| formula | case | method | TS distance between the Bi and As atoms that become bonded [Å] | TS distance between the C and As atoms that become bonded [Å] | transition-state interatomic distance of the Bi–C bond broken in the reaction [Å] | lower bound on the size of the imaginary frequency along the reaction coordinate at the TS [1/cm] |
|---|---|---|---|---|---|---|
| adsorbate-free c(4×4)β GaAs(001) | reaction Bi(CH3)3(g) → Bi(CH3)2* + CH3* (dissociative adsorption) at the two atoms of one dimer (bare As and bare As), the block's central dimer, A_cell = 1.28 nm² | r2SCAN+rVV10 | 5.07 | 2.30 | 2.83 | 524 |